At the a photovoltaic cell's simulation (drift-diffusion, with HSE06's gap and AMSET on r2SCAN's bands) level, Ga4GeS4 (Pa-3) shows an optical-to-electrical conversion efficiency under 405 nm laser irradiation of 66.9 %, a FF under 405 nm laser irradiation of 88 %, a Jsc/Pin (405 nm laser) of 324 mA/W and an open-circuit voltage (VOC) at a laser wavelength of 405 nm of 2.34 V.

According to a photovoltaic cell's simulation (drift-diffusion, with HSE06's gap and AMSET on r2SCAN's bands), Ga2AlTe3 (C2/m) has an optical-to-electrical conversion efficiency under 405 nm laser irradiation of 39.8 %, a FF under 405 nm laser irradiation of 87 %, a Jsc/Pin (405 nm laser) of 326 mA/W and an open-circuit voltage (VOC) at a laser wavelength of 405 nm of 1.41 V.

According to a photovoltaic cell's simulation (drift-diffusion, with HSE06's gap and AMSET on r2SCAN's bands), Na4SnS4 (P-421c) has an optical-to-electrical conversion efficiency under 405 nm laser irradiation of 0.00 %.